Calculations on an adsorbed O atom on Ru(0001) in the presence of preadsorbed ethylcyclopentadienyl (1.9 nm⁻²) (1.59 nm² of surface per periodic cell) with r2SCAN+rVV10//rev-vdW-DF2 (remark: the same calculation in rev-vdW-DF2 missed its lab check on clean surfaces; the clean surface's cell may differ in width) yield a coverage-induced change in adsorption energy from the clean surface (positive if weaker) of 0.12 eV.

With r2SCAN+rVV10//rev-vdW-DF2, we obtain for NH<sub>3</sub> adsorbed on Mo(110) already carrying 1.7 (CH<sub>3</sub>)<sub>3</sub>CN adsorbates per square nanometre (1.75 nm² of surface per periodic cell) (remark: the same calculation in rev-vdW-DF2 missed its lab check on clean surfaces; the clean surface's cell may differ in width) a coverage-induced change in adsorption energy from the clean surface (positive if weaker) of 0.11 eV.